Computed values

## Sc2Se3 (scandium sesquiselenide) [P2_1/m, #11], (010) surface plane, film thickness 13.3 Å
DFT (PBEsol) results
calculated minimum direct energy gap: 1.143 eV
measured: bulk Sc2Se3 (Fddd): band gap 2.13 eV

## Mg2Cd2HgTe5 [C2, #5]
DFT-LDA results
calculated largest energy gap near the Fermi level: 0.857 eV
calculated energy gap between occupied and unoccupied states: 0.857 eV

## InGa3PAs3 [P1, #1], (010) surface plane, film thickness 6.0 Å
r2SCAN meta-GGA results
electron affinity (EA): 4.7 eV

## Ga4N3P [R3m, #160], neutral P vacancy (VP), 32-site supercell, all Δμ = 0 relative to the elemental phases
MACE-MPA-0 (machine-learned potential) results
E_form: 0.5 eV

## RhCo3 [P4/mmm]
DFT (PBEsol) results
lowest zone-centre optic mode frequency (negative when imaginary): 131.5 cm-1

## TiSn2PtS8 [P2/m], neutral Pt interstitial, 24-atom cell, from the pure elements
MS-B86bl results
remark: doubtful: it includes the strain energy of another functional's geometry
E_form: 1.0 eV

## Rh3Co4 [R3m, #160]
r²SCAN+rVV10 results
N(E) within ~0.4 eV of E_F: 1.042 states/eV per atom
spin polarisation of the electronic states near the Fermi level: -41.54 %
largest local spin magnetic moment μ_spin: 2.155 μB

## CaNi4Si6 [I-42m, #121]
MS-PBEl results
N(E) within ~0.4 eV of E_F: 0.335 states/eV per atom

## CaCo2BP [I4mm, #107], (100) surface plane, film thickness 5.4 Å
DFT (PBEsol) results
work function: 4.1 eV

## Sc5Ru4Rh [P4/mmm, #123], (110) surface plane, film thickness 9.0 Å
optB88-vdW results
remark: doubtful: it includes the strain energy of another functional's geometry
E_surf: 2.1 J m-2

## Ag3Te [Pm-3m, #221], Pb replacing Ag (PbAg), 1 out of 24
r²SCAN+SOC results
N(E) within ~0.4 eV of E_F: 0.202 states/eV per atom

## Hf2NbPd9 [P4/mmm, #123], neutral Nb antisite on the Pd site (NbPd) (site 2 of 4), 24 atoms per supercell
r2SCAN meta-GGA results
N(E) within ~0.4 eV of E_F: 0.573 states/eV per atom

## KAg2SbSe4 [I-42m, #121], (100) surface plane, film thickness 10.5 Å
DFT (PBEsol) results
ionization potential: 4.8 eV

## Rb2VF2Br4 [I4/mmm, #139]
PBEsol+SOC results
magnetic moment: 0.1 μB per atom

## CoI3 [C2/m, #12], neutral I vacancy (VI) (site 1 of 2), 32 atoms per supercell
r2SCAN meta-GGA results
calculated energy gap between occupied and unoccupied states: 0.054 eV

## Hf6ZrN7 [C2/m, #12]
HSE06 hybrid DFT results
N(E) within ~0.4 eV of E_F: 0.268 states/eV per atom

## Si5C [P-6m2, #187], O replacing C (OC), with 25% oxygen
DFT (PBEsol) results
N(E) within ~0.4 eV of E_F: 0.145 states/eV per atom

## fcc nickel, substitutional Pb (PbNi), 1 out of 27
DFT-LDA results
N(E) within ~0.4 eV of E_F: 1.618 states/eV per atom
spin polarisation of the electronic states near the Fermi level: -52.13 %
largest local spin magnetic moment μ_spin: 0.616 μB

## SrCa2Au3 [P4/mmm], (101) surface, 3.4 Å film
r2SCAN meta-GGA results
E_surf: 0.8 J m-2

## MgGa2GeO6 [C2/c], (010) surface, 10.4 Å film
HSEsol results
calculated minimum direct energy gap: 3.719 eV

## Y2Rh3Si [R-3m, #166]
DFT (PBEsol) results
N(E) within ~0.4 eV of E_F: 0.507 states/eV per atom

## FeCo3 [P-3m1, #164]
DFT (PBEsol) results
unit-cell parameter a: 2.450 Å
unit cell dimension c: 15.70 Å

## SnZnSSe [R3m], sheet, 1 layer
rev-vdW-DF2 results
harmonic mean of the directional hole effective masses: 1.976 mₑ

## Au2Cu2SnSb [I4mm, #107]
HISS results
N(E) within ~0.2 eV of E_F: 0.243 states/eV per atom

## TaW2N3 [P3m1, #156], neutral W vacancy (VW) (site 1 of 4), 48 atoms per supercell
OFR2 results
N(E) within ~0.4 eV of E_F: 0.486 states/eV per atom

## Pt7Cu [Fm-3m, #225]
HISS results
N(E) within ~0.4 eV of E_F: 0.776 states/eV per atom

## Ni2VPO7 [Cm, #8], Cr replacing Ni (Cr_Ni), 1 out of 6
r²SCAN+rVV10 results
remark: doubtful: it includes the strain energy of another functional's geometry
substitution energy: -2.3 eV

## TiCoPtAl [R3m, #160], Nb replacing Ti (NbTi), 1 out of 8
HSE06 hybrid DFT results
remark: doubtful: it includes the strain energy of another functional's geometry
substitution energy: 1.3 eV

## Ba3W2O9 [R-3c, #167], Gd replacing Ba (GdBa), 1 out of 6
HSE06 hybrid DFT results
calculated largest energy gap near the Fermi level: 3.759 eV
calculated energy gap between occupied and unoccupied states: 1.102 eV
net spin magnetisation per cell: 6 μB
largest local spin magnetic moment μ_spin: 6.944 μB

## In2Al3P2As3 [C2, #5], (100) surface plane, film thickness 18.2 Å
PET-OMAD-S (machine-learned potential) results
E_surf: 1.0 J m-2

## Ti5PtZn2 [C2/m, #12], Ga replacing Zn (GaZn), 1 out of 8
r2SCAN meta-GGA results
substitution energy: -0.7 eV

## Ca2ZnGa3Al4 [P-4m2, #115]
DFT-LDA results
N(E) within ~0.4 eV of E_F: 0.268 states/eV per atom